First-principles data

PBEsol on r²SCAN geometries gives one impact of a neutral 25 eV He atom on H-passivated 2×1 Si(100) surface with each dimer atom capped by a single H (incident along the normal, on a line that passes 1.92 Å from Si 1.2 Å below the top and 0.14 Å from Si 2.5 Å below the top, slab at 0 K, at the moment of the greatest force on the projectile) (remark: not checked against measurements; the pseudopotentials make the closest collision's repulsion too low; one trajectory, not a mean) a potential energy relative to the slab at rest and the projectile at infinity of 21.76 eV.

PBEsol on r²SCAN geometries gives one impact of a neutral 35 eV Ar atom on pristine (-111) facet of m-HfO2 (incident along the normal, aimed at a point 0.1 Å from the highest Hf atom, on a line that passes 1.69 Å from O at the top and 0.10 Å from Hf 0.9 Å below the top, slab at 0 K, at the moment of the greatest force on the projectile) (remark: not checked against measurements; one trajectory, not a mean) a potential energy relative to the slab at rest and the projectile at infinity of 27.83 eV.

r²SCAN predicts that one impact of a neutral 15 eV He atom on uncovered W(100) substrate (incident along the normal, on a line that passes 1.16 Å from W at the top and 1.63 Å from W at the top, slab at 0 K, at the moment of the greatest force on the projectile) (remark: not checked against measurements; one trajectory, not a mean) has a potential energy relative to the slab at rest and the projectile at infinity of 11.69 eV.

RPBE on r²SCAN geometries gives one impact of a neutral 4 eV Xe atom on uncovered Pt(111) substrate (at peak projectile force in an impact at 45° to the surface normal on a slab at 0 K, incoming line at perpendicular distances of 0.97 and 1.34 Å from two uppermost Pt atoms) (remark: not checked against measurements; one trajectory, not a mean) a potential energy relative to the slab at rest and the projectile at infinity of 2.37 eV.